When a slab cut parallel to the (110) plane of IO2PbSb (about 11 Å thick (on the ordered crystal's own axes)) is calculated with LDA, the electron affinity is 3.84 eV.
We ran HSE06 on an ultrathin sheet of NaSnBr3 (sodium tin tribromide) [Cmc2_1, orthorhombic] (1 layer) and found that its electron affinity is 3.72 eV.